Computed values

compound	case	theory	remark	ΔS of reaction at 1 bar and 298 K [J/(mol K)]	zero-point energy difference (products minus reactants) [kJ/mol]
gas-phase insertion pathway from IrCl(CO)3 + SiCl2 to Ir(SiCl3)(CO)3	-	ωB97X-D3(BJ)	-	-176.0	5.3
the gas-phase reaction C6H5NH2 + SiH(OSiH3)3 → H2 + Si(OSiH3)3(NHC6H5)	second reactant: a molecular model of a hydride; surface modeled: silica	ωB97X-D3(BJ)	-	-60.5	-20.4
gas-phase insertion pathway from TaCl5 + SiH2 to Ta(SiH2Cl)Cl4	-	ωB97X-D3(BJ)	the bond is only partly broken in the product	-152.0	17.0
gas-phase conversion of SiH2I2 to SiHI2NHNH2 via protonolysis by N2H4 with release of H2	-	ωB97X-D3(BJ)	-	-35.6	-20.6